Computed values

dissociation step *CHOH → *CH + *OH on the (0001) facet of Co by harmonic transition-state theory on optB88-vdW//rev-vdW-DF2 (remark: the same calculation in rev-vdW-DF2 missed its lab check on barriers) -> log10(kf/s⁻¹) at 200 °C 7.8, log10(kf/s⁻¹) at 300 °C 8.7, log10(kf/s⁻¹) at 400 °C 9.4, log10 of the backward rate constant in site⁻¹ s⁻¹ at 300 °C and unit coverages -0.5
H_O in low-density a-InGaZnO4 (4.75 g/cm³) by r²SCAN (remark: a learned potential made the glass; not checked against measurements) -> σ(ΔE) over sites per H for vacancy filling from H2(g), q_empty = 0, q_filled = +1, EF = E_CBM 0.45 eV, σ(ΔE) over sites per H for vacancy filling from H2(g), q_empty = +2, q_filled = +1, EF = E_CBM 0.42 eV
the aqueous equilibrium [Pt(NH3)(H2O)3]²⁺ ⇌ [Pt(NH3)(OH)(H2O)2]⁺ + H⁺ by ωB97M-V/SMD//B3LYP-D4 with no outer waters and a literature proton hydration energy (remark: this method missed its lab check; the method's mean absolute error on like measurements is 4.1 log units) -> dissociation constant (pKa, 25 °C) -1.6, standard reaction free energy ΔG° at 25 °C -8.9 kJ mol⁻¹
otherwise clean 1 ML Ge/Si(001)-(2×1), reaction Si2H5* → SiH2* + SiH3* (decomposition of an adsorbed fragment; the group's SiH3 moves to a surface Ge atom that is three or more bonds from its site, and its Si atom bonds to a surface Ge atom that is two bonds from its site) at the two atoms of one dimer (Ge-Si2H5 and Ge-H), slab model with a 2.36 nm² lateral cell by RPBE//r2SCAN+rVV10 (remark: not checked against measurements) -> reaction energy to the product, at the best site found -0.32 eV
non-crystalline In–Ga–Zn oxide with [In]:[Ga]:[Zn] = 2:2:1, In atom (bonded to 5 O; 2.60 Å from the defect) at interstitial H (charge +1; as a hydroxyl; nearest metals In at 2.4 Å, In at 2.6 Å, Ga at 2.7 Å, In at 3.1 Å and In at 3.3 Å) by r²SCAN (remark: not checked against measurements; a learned potential made the glass; includes a lasting rearrangement of the glass; without the cell's charged background, about 0.2 eV higher per unit of positive charge; with the core hole its sign may differ) -> initial-state ΔBE(In 1s) vs. the In mean in the defect-free film 0.55 eV, initial-state In 1s core-level binding energy shift relative to the same atom in the defect-free structure 0.07 eV
the aqueous cleavage of the Si-N bond of Si(OH)3-N(SiH3)2 (a cluster model of silicon nitride) by water (helped by H2SO4), 3 further explicit waters, etchant at 1 mol/L, its parts already together, associative path by ωB97M-V/SMD//B3LYP-D4 (remark: this method missed its lab check; the change with temperature is unreliable; ωB97M-V's Si-N barriers are far below those from measured etch rates) -> Gibbs free energy barrier at 80 °C (largest rise from the reactants or any preceding minimum) 60.6 kJ mol⁻¹, log10 of the pseudo-first-order Eyring rate constant per bond in s⁻¹ at 80 °C and 1 mol/L preassociated etchant 3.9, Gibbs free energy barrier at 160 °C (largest rise from the reactants or any preceding minimum) 78.9 kJ mol⁻¹, log10 of the pseudo-first-order Eyring rate constant per bond in s⁻¹ at 160 °C and 1 mol/L preassociated etchant 3.4
α-Al2O3 (R-3c), interstitial Cr by DD-RSH-CAM (remark: a lower state may be missing; the guest may have taken a host atom's site; this method missed its lab check on levels) -> zero-phonon transition energy for hole capture by the q = +2 defect 5.54 eV, Franck–Condon relaxation energy on hole trapping by the +2 charge state 2.10 eV, luminescence peak if a centre of charge +2 captures a hole radiatively 3.44 eV, emission FWHM at 300 K for hole capture in charge state +2 0.98 eV
Si substituting for Co at the coincidence interface of B20 CoSi(001) with bcc Ta(110), substituting on the most compressed Co site, one antisite atom per 1.15 nm², matched at 6:15 surface cells, rotated by 1°, Ta strained by 2.7% and -3.2% by r²SCAN (remark: not checked against measurements; an idealized interface, with no sites tried inside the Ta; the host has moments that may be an artifact; the interface was relaxed in a higher electronic state) -> impurity segregation energy with respect to a substitutional lattice site in bulk CoSi (negative if bound) -0.65 eV
Hf0.5Zr0.5O2:Ba (6.25 cat%) in the monoclinic P21/c phase with compensating V_O on 3.12% of sites, no applied stress, one SQS realization with cell contents Hf15Zr15Ba2O62 by r2SCAN+rVV10 -> orientationally averaged static dielectric constant, clamped cell 19.0, lowest principal static dielectric constant at constant strain 15.8, intermediate principal low-frequency dielectric constant at constant strain, ionic plus electronic 20.5, highest principal component of the static clamped-strain permittivity 20.7
Ta(NH3)Br* → Ta(NH2)Br* + H* on the N-terminated ε-TaN(10-11) surface by harmonic transition-state theory on optB88-vdW//rev-vdW-DF2 (remark: the same calculation in rev-vdW-DF2 missed its lab check on barriers) -> log10(kf/s⁻¹) at 200 °C 7.0, log10(kf/s⁻¹) at 300 °C 7.9, log10(kf/s⁻¹) at 400 °C 8.5, log10 of the backward rate constant in site⁻¹ s⁻¹ at 300 °C and unit coverages -5.7
Ca3Ga5 (Cmcm, orthorhombic), r²SCAN geometry, a < b < c setting by r²SCAN -> vF (Fermi-surface average) 5.64 ×10⁵ m/s
In-for-Al substitution at the (11-20) 180° domain wall of wurtzite-structure AlN, wall: armchair IDB, defect charge: 0, wall area per defect: 107 Å² by r2SCAN+rVV10 (remark: not checked against measurements) -> defect binding energy at the domain wall, where positive values favor binding 0.016 eV, energy difference between the two domains (absolute value) 0.000 eV
the gas-phase reaction Ru(tmm)(CO)2 + Si(OH)3(Si(OH)3) → Ru(Si(OH)3)2(tmm)(CO)2, second reactant: a molecular model of an oxygen vacancy, which is an Si-Si bond; surface modeled: silica; tmm: trimethylenemethane by transition-state theory with Eckart tunneling on PW6B95-D3(BJ)//ωB97X-D3(BJ) (remark: not checked against measurements; overstated, as the saddle lies below the reactants) -> log10 of the high-pressure-limit rate constant (cm³ molecule⁻¹ s⁻¹) at 100 °C -12.9, log10 of the high-pressure-limit rate constant (cm³ molecule⁻¹ s⁻¹) at 200 °C -13.8, log10 of the high-pressure-limit rate constant (cm³ molecule⁻¹ s⁻¹) at 300 °C -14.3, log10 of the high-pressure-limit rate constant (cm³ molecule⁻¹ s⁻¹) at 400 °C -14.6
Si on C's site near the interface of SiO2 on the polar faces of 4H-SiC, 0.4 Å into the 4H-SiC from interface 2, the C face, (000-1), of 4H-SiC against SiO2, at a site bonded to 4 Si by HSE (remark: one site in one model; one charge is only metastable; includes a wider rearrangement of the stack; not converged with the cell's size; this method missed its lab check; includes rebonding) -> ΔQ (0/-2) 11.4 amu^½ Å
the gas-phase dissociative ionization e⁻ + PtF6 → PtF5 + F⁺ + 2 e⁻ by r2SCAN-D4//ωB97X-D3(BJ) (remark: not checked against measurements) -> 0 K thermochemical threshold energy 20.34 eV
gas-phase dissociative ionization e⁻ + GaH2(NHMe) → GaH2 + NHMe⁺ (rearranged) + 2 e⁻ by PBE0-D3(BJ)//ωB97X-D3(BJ) (remark: not checked against measurements) -> 0 K thermochemical threshold energy 9.64 eV
post-reactive complex for IrCl3 + Si2H6 → Ir(SiH3)Cl2 + SiH3Cl (silylation, gas phase), S = 1 by ωB97M-V//ωB97X-D3(BJ) (remark: not checked against measurements; strong spin-orbit coupling is left out) -> enthalpy change from the free reactants at 298 K -204.5 kJ mol⁻¹
free-standing (100) film of 8 cation layers cut from body-centred tetragonal (P42/mnm) AlN, 5.3 x 5.3 x 3.1 Å reference cell for hkl, uncovered surfaces by r2SCAN on r2SCAN+rVV10 geometries (remark: not checked against measurements) -> γ_surf (mean of both faces) 1.8 J/m², energy difference ΔE relative to the bulk P63mc wurtzite polymorph 287.9 meV per cation, energy of the crystal that it was cut from relative to the bulk wurtzite (P63mc) phase 63.7 meV per cation, vacuum-level difference ΔE_vac between the two sides (absolute value) 0.00 eV
the gas-phase reaction Zn(C2H5)(dmap) → Zn(C2H5) + dmap, dmap: 1-dimethylamino-2-propoxide by rev-vdW-DF2//PBE0-D3(BJ) (remark: not checked against measurements) -> enthalpy of reaction at 298 K 340.8 kJ mol⁻¹
NiSi (Pnma), Al-O pair (Al on Si's site and O off-centre on a vacant Ni site), MnP type structure, 96-site supercell, 3.64 Å apart, on lattice sites 4.09 Å apart, sharing no host neighbours, O beside 3 Si by r²SCAN -> relaxation volume difference ΔΩ_rel (pair minus sum of isolated defects) -0.1 Å3, maximum displacement d_max of the host atoms 0.29 Å, Bader charge on Al 1.91 e, shortest aluminum-nickel distance 2.35 Å, distance of the aluminum atom from its nominal lattice position 0.08 Å, Bader charge on O -1.74 e
the gas-phase dissociative electron attachment e⁻ + B(CF3)3 → B(CF3)2⁻ + CF3 by r2SCAN-D4//ωB97X-D3(BJ) (remark: not checked against measurements; a ground state's spin is unsure) -> 0 K thermochemical threshold energy 1.72 eV
a-Ga-Zn-O (cation ratio Ga:Zn = 5:1), O atom (bonded to 2 Ga and 1 Zn; 2.84 Å from the defect) at an O vacancy holding two H (charge 0; as two H on metals; the missing O was bonded to 3 Ga; nearest metals Ga at 1.6 Å, Ga at 2.0 Å, Ga at 2.1 Å, Ga at 3.5 Å and Ga at 3.5 Å) by r²SCAN (remark: such values missed their lab check; a learned potential made the glass) -> C_Q(¹⁷O) 4.12 MHz, asymmetry parameter of the nuclear quadrupole interaction 0.36
amorphous WO3 with 4.1 × 10¹⁴ OH/cm² (model of W native oxide), reaction O-H* + Hf(OtBu)4 → O-Hf(OtBu)3* + tBuOH (Hf(OtBu)4 = tetrakis(tert-butoxo)hafnium), at a gas pressure of 10 Pa, in a 1.46 nm² simulation cell by transition-state theory on r2SCAN+rVV10 (remark: not checked against measurements; an upper limit; one patch of a glass that a learned potential made) -> Arrhenius activation energy for desorption of the gaseous product at 250 °C 1.19 eV, log10 of the pre-exponential factor for product desorption in s⁻¹ at 250 °C 18.9, log10 of the first-order rate constant for desorption of the gaseous product in s⁻¹ at 250 °C 7.4
Ca-doped polar orthorhombic HfO2 (Pca2₁) with Ca on 3.12% of cation sites and charge-compensating vacancies on 1.56% of O sites, in-plane cell vectors of the polar phase's (111) plane scaled by +2% biaxial strain, own orientation of lowest energy, one special quasi-random Hf31CaO63 cell by r²SCAN (remark: not checked against measurements) -> minimum pseudocubic lattice parameter 5.076 Å, second-longest pseudocubic lattice parameter 5.109 Å, max(apc, bpc, cpc) 5.300 Å